First-principles data

Crystal & Case & Method & Remark & Preferred charge state for a Fermi level at the valence band top of amorphous Si3N4 [e] & Equilibrium defect charge in the n-type limit, E_F = E_C of amorphous Si3N4 [e] \\
\hline
N vacancy in the vicinity of the a-Si3N4/a-Al2O3 interface & within a-Si3N4, 1.2 Å beyond interface 2, first shell of 3 Si & HSE06 hybrid DFT & one site in one model; shallow levels aren't counted; the defect moves or rebonds away from this site & 1 & -1 \\
extra Si atom at an interstitial site near the SiO2/Si3N4 interface & a-Si3N4, 2.3 Å from interface 1, bonding 2 N (charge +2) / 1 N + 3 Si (charge -2) & TASK & one site in one model; shallow levels aren't counted; includes a wider rearrangement of the stack; its rebonding leaves an atom further out short of a bond; the defect moves or rebonds away from this site & 2 & -2 \\